optB88-vdW//rev-vdW-DF2 gives cyclo[C(CHCH3)CHCHCHCHCH]* → cyclo[C(CHCH2)CHCHCHCHCH]* + H* on Mo(321) (remark: not checked against measurements) a reaction energy relative to isolated adsorbed species, without coadsorbate interactions of -0.43 eV. optB88-vdW//r²SCAN+rVV10 gives the reaction O-H* + MoO2Cl2 → O-MoO2Cl* + HCl on wurtzite CoO(0001) with 5.7 bridging OH per nm² (a model of cobalt's native oxide) (1.40 nm² cell) (remark: not checked against measurements; other bonds change too; this method nearly closes the oxide's gap) a reaction energy to the fully separated products, referenced to the separated reactants of -1.36 eV. r²SCAN+rVV10//rev-vdW-DF2 predicts that the loss of one hydrogen atom from CH3* to give CH2* + H* on Ru(0001) precovered with CH3 at 6.9 per nm² (simulation cell of 1.02 nm² in the surface plane) (remark: not checked against measurements) has a reaction energy relative to isolated adsorbed species, without coadsorbate interactions of 0.12 eV. optB88-vdW//r²SCAN+rVV10 gives the reaction [CHO2]* + Ru(EtCp)2 → EtCp* + [CHO2]Ru(EtCp) (Ru(EtCp)2 = bis(ethylcyclopentadienyl)ruthenium) at a full inhibitor layer of HCOOH (bound by HCOOH + OH* → CHO2* + H2O; 4.1 per nm²), less one molecule per cell, on OH-terminated amorphous SiO2 (4.1 OH nm⁻²) (lateral cell area: 1.45 nm²) (remark: not checked against measurements; one patch of a glass that a learned potential made; the separated products may be too high; the slab has a lower form) a reaction energy to the fully separated products, referenced to the separated reactants of 2.22 eV. optB88-vdW//rev-vdW-DF2 gives H atom transfer from adsorbed CH2CHCH2 to the Si-terminated NiSi2(111) surface, leaving CH2CHCH* (remark: not checked against measurements) a reaction energy relative to isolated adsorbed species, without coadsorbate interactions of 0.21 eV. HSE06-D3(BJ)//r²SCAN+rVV10 gives the reaction Si-H* + PCl3 → Si-Cl* + PHCl2 on H-covered Si0.5Ge0.5(100)-(2×1) in which both atoms of every dimer carry one H each (lateral cell area: 1.22 nm²) (remark: not checked against measurements; one random arrangement of the alloy) a reaction energy with the products still adsorbed, referenced to the separated reactants of -1.07 eV, a reaction energy to the fully separated products, referenced to the separated reactants of -0.68 eV and an energy of desorption of the volatile product of 0.39 eV. r²SCAN+rVV10//rev-vdW-DF2 predicts that CCC(ads) → C2(ads) + C(ads) on Si-terminated TaSi2(10-12) (remark: not checked against measurements; the surface itself rearranges) has a reaction energy relative to isolated adsorbed species, without coadsorbate interactions of 1.03 eV. ωB97M-V//r²SCAN+rVV10 predicts that the ligand transfer F* + Sn(acac)2 → acac* + SnF(acac), which hands acac to a top Zr atom (originally bonded to 6 F) on β-ZrF4(-111) surface (lateral cell area of 1.80 nm²) (remark: not checked against measurements) has an energy of the separated products relative to the separated reactants of -0.62 eV, an energy change from the separated reactants to the products as adsorbed, desorption not included of -2.03 eV and an E_des(product) of 1.40 eV. r²SCAN+rVV10//rev-vdW-DF2 predicts that the dissociation of adsorbed Ti(CH2)(CH3) into adsorbed Ti(CH3) and CH2 on the Si-terminated C54 TiSi2(111) surface (remark: this method puts whole depositions too far uphill) has a reaction energy relative to isolated adsorbed species, without coadsorbate interactions of 0.01 eV. r²SCAN+rVV10//rev-vdW-DF2 gives the reaction N2O* → NO* + N* on Co(0001) (remark: not checked against measurements) a reaction energy relative to isolated adsorbed species, without coadsorbate interactions of -1.06 eV. rev-vdW-DF2 predicts that the reaction P2* → 2 P* on Al-terminated γ-TiAl(110) (remark: not checked against measurements) has a reaction energy relative to isolated adsorbed species, without coadsorbate interactions of 0.13 eV. r²SCAN+rVV10//rev-vdW-DF2 gives the reaction SiH3SiHSiH3* → SiH3SiH* + SiH3* on Si-terminated hexagonal MoSi2(10-11) (remark: not checked against measurements; the surface itself rearranges) a reaction energy relative to isolated adsorbed species, without coadsorbate interactions of -1.28 eV. rev-vdW-DF2 predicts that the surface step N2H4* + O* → NH2NH* + OH* on the (110) face of tungsten (remark: not checked against measurements) has a reaction energy relative to isolated adsorbed species, without coadsorbate interactions of -0.05 eV. rev-vdW-DF2 predicts that the dissociation step *CH2C(O)CHCCHC → *CCHCCHCO + *CH2 on the (111) facet of Ir (remark: not checked against measurements) has a reaction energy relative to isolated adsorbed species, without coadsorbate interactions of 0.21 eV. optB88-vdW//rev-vdW-DF2 gives BBB(a) → B2(a) + B(a) on NiAl(110)-Al/Ni (remark: not checked against measurements; the surface itself rearranges) a reaction energy relative to isolated adsorbed species, without coadsorbate interactions of 0.07 eV. rev-vdW-DF2 gives the reaction BH2OC(CH3)(CHC(CH3)(O))* → acac* + BH2* on Rh(111) (acac: acetylacetonate) (remark: not checked against measurements) a reaction energy relative to isolated adsorbed species, without coadsorbate interactions of 0.11 eV. ωB97M-V//r²SCAN+rVV10 predicts that the reaction [C2H5O]* + HfI4 → I* + [C2H5O]HfI3 at a full inhibitor layer of ethanol (bound by EtOH + OH* → C2H5O* + H2O; 5.9 per nm²), less one molecule per cell, on OH-terminated amorphous HfO2 (6.7 OH nm⁻²) (lateral cell area: 1.19 nm²) (remark: not checked against measurements; in the adsorbed product the ligand only bridges to the surface; one patch of a glass that a learned potential made) has a reaction energy with the products still adsorbed, referenced to the separated reactants of -1.70 eV. optB88-vdW//r²SCAN+rVV10 predicts that the reaction Mo(MeCp)(CO)2(NO) → Mo(MeCp)(CO)(NO)* + CO (Mo(MeCp)(CO)2(NO) = dicarbonyl(methylcyclopentadienyl)(nitrosyl)molybdenum) on TiN(111) covered by a complete O layer continuing the N sublattice, with H on one third of the O atoms (lateral cell area: 0.93 nm²) (remark: not checked against measurements) has a reaction energy with the products still adsorbed, referenced to the separated reactants of 0.18 eV, a reaction energy to the fully separated products, referenced to the separated reactants of 0.50 eV, an annealed-surface reaction energy, separated reactants to separated products of 0.38 eV and an energy of desorption of the volatile product of 0.32 eV. optB88-vdW//r²SCAN+rVV10 gives the reaction AlMe3 → AlMe2* + Me* (AlMe3 = trimethylaluminium) at a full inhibitor layer of bis(dimethylamino)dimethylsilane (bound by SiMe2(NMe2)2 + H* → SiC4H12N* + C2H7N; 1.8 per nm²) on amorphous Al2O3 with 7.2 OH per nm² (1.11 nm² cell) (remark: not checked against measurements; one patch of a glass that a learned potential made; the slab has a lower form) a reaction energy with the products still adsorbed, referenced to the separated reactants of -0.84 eV. optB88-vdW//rev-vdW-DF2 gives the elementary step AlCl2* + CuCl* → AlCl3* + Cu* on Al-terminated θ-CuAl2(001) (remark: this method puts whole depositions too far uphill; the surface itself rearranges) a reaction energy relative to isolated adsorbed species, without coadsorbate interactions of -0.07 eV. r²SCAN+rVV10 predicts that the reaction O-H* + Mo(NMe2)4 → O-Mo(NMe2)3* + HNMe2 (Mo(NMe2)4 = tetrakis(dimethylamido)molybdenum) on hydroxylated ZrO2(-111) in the monoclinic phase, with 4.5 bridging OH/nm² (lateral cell area: 1.33 nm²) (remark: not checked against measurements; its electronic state is in doubt; the gaseous product is hardly bound there) has a reaction energy with the products still adsorbed, referenced to the separated reactants of -1.10 eV. HSE06-D3(BJ)//r²SCAN+rVV10 predicts that the reaction Cl* + H* → HCl(g) (recombinative desorption) at neighbouring atoms of two dimers in one row (Ge-Cl and Ge-H) on otherwise H-covered Ge(001)-2×1 at ε∥ = −3.0% (2.41 nm² slab cell) (remark: not checked against measurements) has a reaction energy with products at infinite separation of 2.35 eV, a ΔE_rxn (adsorbed products, before desorption) of 1.99 eV and an energy required to desorb the gaseous product of 0.36 eV. ωB97M-V//r²SCAN+rVV10 gives the reaction O-H* + Ti(NMe2)4 → O-Ti(NMe2)3* + HNMe2 (Ti(NMe2)4 = tetrakis(dimethylamido)titanium) on OH-terminated amorphous TiO2 (4.1 OH nm⁻²) (lateral cell area: 1.46 nm²) (remark: not checked against measurements; one patch of a glass that a learned potential made) a reaction energy with the products still adsorbed, referenced to the separated reactants of -2.61 eV, a reaction energy to the fully separated products, referenced to the separated reactants of -1.91 eV and an energy of desorption of the volatile product of 0.69 eV. r²SCAN+rVV10//rev-vdW-DF2 predicts that the F-transfer step from adsorbed CF3 to the Cu(111) surface, CF3* → CF2* + F* (remark: not checked against measurements) has a reaction energy relative to isolated adsorbed species, without coadsorbate interactions of 0.04 eV. r²SCAN+rVV10//rev-vdW-DF2 gives the surface reaction Ir(CH2CHCH2)2(ads) + H(ads) → Ir(CH2CHCH2)(ads) + CH3CHCH2(ads) on Si-terminated IrSi(011) (lattice parameters b < a < c) (remark: this method puts whole depositions too far uphill) a reaction energy relative to isolated adsorbed species, without coadsorbate interactions of -0.32 eV. rev-vdW-DF2 predicts that the reaction Al(CH3CH(CH2)CH3)(CH3CH(CH3)O)* → Al(CH3CH(CH2)CH3)* + CH3CH(CH3)O* on Al-terminated Al3Ti(110) (remark: this method puts whole depositions too far uphill) has a reaction energy relative to isolated adsorbed species, without coadsorbate interactions of 0.39 eV. r²SCAN+rVV10//rev-vdW-DF2 predicts that the reaction WBr3* → WBr2* + Br* on Si-terminated tetragonal WSi2(112) (remark: this method puts whole depositions too far uphill) has a reaction energy relative to isolated adsorbed species, without coadsorbate interactions of -0.29 eV. rev-vdW-DF2 predicts that the reaction SiCl2N(CH3)2* → N(CH3)2* + SiCl2* on Si-terminated Mo3Si(110) (remark: not checked against measurements) has a reaction energy relative to isolated adsorbed species, without coadsorbate interactions of 0.38 eV. RPBE//rev-vdW-DF2 predicts that the reaction N2* → 2 N* on Al-terminated RuAl(100) (remark: not checked against measurements) has a reaction energy relative to isolated adsorbed species, without coadsorbate interactions of -0.65 eV. rev-vdW-DF2//r²SCAN+rVV10 gives the reaction O-H* + Mo(NtBu)2(NMe2)2 → O-Mo(NtBu)2(NMe2)* + HNMe2 (Mo(NtBu)2(NMe2)2 = bis(tert-butylimido)bis(dimethylamido)molybdenum) on β-Si3N4(0001) with 6.0 OH and 6.0 NH per nm² (1.50 nm² cell) (remark: not checked against measurements; the slab has a lower form) a reaction energy with the products still adsorbed, referenced to the separated reactants of -1.43 eV, a reaction energy to the fully separated products, referenced to the separated reactants of -1.05 eV and an energy of desorption of the volatile product of 0.38 eV. RPBE//rev-vdW-DF2 predicts that CH3CH2CH2* → CH3CHCH2* + H* on the N-terminated ε-TaN(10-11) surface (remark: not checked against measurements) has a reaction energy relative to isolated adsorbed species, without coadsorbate interactions of -0.52 eV. r²SCAN+rVV10 predicts that the reaction Si-O + H2O → Si-OH + H-O of one molecule with one Si-O bond in vitreous ZrSiO4 (at a representative 1.64 Å Si–O bond, with the attacked Si coordinated by 4 O, and the leaving O by 1 Si and 2 Zr at 113° and 132° to that bond) (remark: this method missed its lab check on reaction energies; a learned potential made the glass; other bonds change too; the search is unsure in glasses with a metal) has a ΔE_rxn (vs. free molecule + empty glass, negative = favourable) of 0.10 eV.